Calculated properties

Task: estimate the r2SCAN meta-GGA result for YRh2Ga5 (Immm).
Answer: g(E_F) 0.38 per eV per atom

Q: What does r2SCAN meta-GGA give for tetragonal Fe₃Ni₁₂Ga (P4/mmm)?
A: The g(E_F) is 0.53 per eV per atom.

Task: estimate the r2SCAN meta-GGA result for cubic CaYGa₂ (Fm3̄m).
Answer: g(E_F) 0.45 per eV per atom

Q: What does r2SCAN meta-GGA give for hexagonal Y₁₀RuAg₃ (P6₃/mmc)?
A: The g(E_F) is 0.87 per eV per atom.

Q: What does r2SCAN meta-GGA give for tetragonal Sr₂AgAl₇ (P4mm)?
A: The g(E_F) is 0.23 per eV per atom.

Q: What does r2SCAN meta-GGA give for Sc5Ta (Amm2)?
A: The g(E_F) is 0.99 per eV per atom.

Task: estimate the r2SCAN meta-GGA result for ZrNbMn (I4mm).
Answer: g(E_F) 0.60 per eV per atom

Task: estimate the r2SCAN meta-GGA result for orthorhombic La₂Cu₃Zn₂ (Cmcm).
Answer: g(E_F) 0.64 per eV per atom

Task: estimate the r2SCAN meta-GGA result for SrMg3 (R-3m).
Answer: g(E_F) 0.65 per eV per atom

Task: estimate the r2SCAN meta-GGA result for monoclinic Y₆Au₂N (P2₁/c).
Answer: g(E_F) 0.71 per eV per atom

Task: estimate the r2SCAN meta-GGA result for orthorhombic UFeAl (Amm2).
Answer: g(E_F) 1.12 per eV per atom

Q: What does r2SCAN meta-GGA give for tetragonal YCu₂Sn₂ (P4/nmm)?
A: The g(E_F) is 0.30 per eV per atom.